We ran r2SCAN+rVV10//rev-vdW-DF2 on CH<sub>2</sub>CHCH* → CH<sub>2</sub>CCH* + H* on Al/Rh-terminated RhAl(110) with 5.9 preadsorbed Al(CH<sub>3</sub>) per nm² (lateral cell area: 1.01 nm²) (remark: not checked against measurements; the layer rearranges into a higher form than its reference, and a lower one may exist; an adsorbed state may be short-lived) and found that its energy change of the surface reaction, each species adsorbed on its own is 0.18 eV. We ran optB88-vdW//rev-vdW-DF2 on the reaction Ti(N(CH3)2)Cl2* → Ti(N(CH3)2)Cl* + Cl* on Si/Ti-terminated Ti5Si3(0001) (remark: this method puts whole depositions too far uphill; the program warned about an electronic state) and found that its energy change of the surface reaction, each species adsorbed on its own is -0.41 eV. When the reaction CH3CH2OH* + Cl* → CH3CH2O* + HCl* on Ru(0001) precovered with 5.9 Cl per nm² (1.02 nm² cell) is calculated with optB88-vdW//rev-vdW-DF2 (remark: not checked against measurements), the energy change of the surface reaction, each species adsorbed on its own is 1.01 eV. When the ligand transfer F* + SnCl2 → Cl* + SnFCl, which hands Cl to a top Li atom (originally bonded to 5 F) on LiF(100) surface (A = 1.18 nm² per surface cell) is calculated with HSE06-D3(BJ)//r2SCAN+rVV10 (remark: not checked against measurements; the product has a lower form), the energy of reaction between the separated reactants and the separated products is 2.12 eV. When the reaction CHCCCHCCHO* → CHCCCHCCO* + H* on Ir(100) is calculated with RPBE//rev-vdW-DF2 (remark: not checked against measurements), the energy change of the surface reaction, each species adsorbed on its own is -0.33 eV. When the splitting of surface-bound CH<sub>2</sub>OH into surface-bound CHOH and one hydrogen adatom on the silicon/titanium-terminated (131) face of C54 TiSi<sub>2</sub> (a-axis shortest, c-axis longest) is calculated with rev-vdW-DF2 (remark: not checked against measurements), the energy change of the surface reaction, each species adsorbed on its own is 0.26 eV. We ran r2SCAN+rVV10//rev-vdW-DF2 on SiF<sub>3</sub>(ads) → SiF<sub>2</sub>(ads) + F(ads) on tetragonal MoSi<sub>2</sub>(110) (Mo/Si termination) (remark: not checked against measurements) and found that its energy change of the surface reaction, each species adsorbed on its own is 0.75 eV. We ran RPBE//rev-vdW-DF2 on SiH<sub>4</sub>* scission to SiH<sub>3</sub>* + H* on Si-terminated PtSi (011) (axis convention b < a < c) precovered by 15.8 Si nm⁻² (lateral cell area: 1.58 nm²) (remark: not checked against measurements; the surface itself rearranges; the layer rearranges into a lower form than its reference; an adsorbed state may be short-lived; the search may have missed a lower arrangement of the layer) and found that its energy change of the surface reaction, each species adsorbed on its own is -1.09 eV. When the reaction Ga-O + HCl → Ga-Cl + H-O of one molecule with one Ga-O bond in Ga<sub>2</sub>O<sub>3</sub> (amorphous) (representative scissile bond of 1.84 Å, attacked Ga center 4-fold coordinated by O, departing O 3-fold by Ga, angled 114° and 114° from that bond) is calculated with r2SCAN on r2SCAN+rVV10 geometries (remark: the same calculation in r2SCAN+rVV10 missed its lab check on reaction energies; a learned potential made the glass; other bonds change too; the search is unsure in glasses with a metal; the molecule falls apart with no barrier; the attacked bond doesn't fully break), the ΔE<sub>r</sub> with respect to the isolated gas molecule and the empty glass host (exothermic if < 0) is 1.17 eV. When adsorbed CHCNH → adsorbed CHCN + adsorbed H on η2-CuAl(001) with Al/Cu termination, lattice axes labelled so that b < c < a is calculated with rev-vdW-DF2 (remark: not checked against measurements), the energy change of the surface reaction, each species adsorbed on its own is -0.38 eV. We ran rev-vdW-DF2 on the reaction Al(CH3CH(CH2)CH3)I* → AlI* + CH3CH(CH2)CH3* on Al/Cu-terminated θ-CuAl2(101) (remark: this method puts whole depositions too far uphill) and found that its energy change of the surface reaction, each species adsorbed on its own is 0.16 eV. When the reaction Ni(iPr-amd)* + H* → Ni* + HiPr-amd* on Al-terminated NiAl(100) (HiPr-amd: N,N'-diisopropylacetamidine, iPr-amd: N,N'-diisopropylacetamidinate) is calculated with r2SCAN+rVV10//rev-vdW-DF2 (remark: this method puts whole depositions too far uphill), the energy change of the surface reaction, each species adsorbed on its own is 0.32 eV. We ran HSE06-D3(BJ)//r2SCAN+rVV10 on the reaction AsH2* + H* → AsH* + H2(g) (elimination from an adsorbed fragment; the group's H leaves with the other site's H) at the two atoms of one dimer (Ge-AsH2 and Ge-H) on otherwise H-saturated Ge(001)(2×1) (lateral cell area of 2.56 nm²) (remark: not checked against measurements) and found that its reaction energy to the separated products at the best site found is 0.90 eV. We ran rev-vdW-DF2 on the reaction TaCp(CO)4* + H* → Ta(CO)4* + CpH* on N-terminated ε-TaN(10-11) (remark: this method puts whole depositions too far uphill) and found that its energy change of the surface reaction, each species adsorbed on its own is -1.39 eV. When the loss of one H atom from adsorbed CH<sub>3</sub>OH to the Mo(110) surface, leaving CH<sub>2</sub>OH* and H*, at a N(CH<sub>3</sub>)<sub>2</sub> precoverage of 4.5 per nm² (lateral cell area: 1.12 nm²) is calculated with RPBE//rev-vdW-DF2 (remark: not checked against measurements; the layer rearranges into a higher form than its reference, and a lower one may exist), the energy change of the surface reaction, each species adsorbed on its own is 0.42 eV. When the reaction O-H* + BCl3 + NMe3 → O-BCl2* + NMe3·HCl (first ligand exchange) on α-cristobalite SiO2(101) with 4.9 single silanols per nm² (1.63 nm² cell) is calculated with HSE06-D3(BJ)//r2SCAN+rVV10 with a ωB97M-V cluster correction (remark: not checked against measurements; other bonds change too), the net energy change from isolated reactants to isolated products is -1.33 eV, the energy change on going from infinitely separated reactants to surface-bound products, before any desorb is -2.71 eV and the volatile by-product desorption energy is 1.38 eV.